Calculations on the Fe–Bi pair (neutral atoms, isolated) (lowest state found, impact parameter b = 0, vs. E_cm) with scalar-relativistic r2SCAN (remark: not checked against measurements) yield a distance of closest approach (at 1000 eV) of 0.664 Å and a distance of closest approach (at 3000 eV) of 0.4844 Å.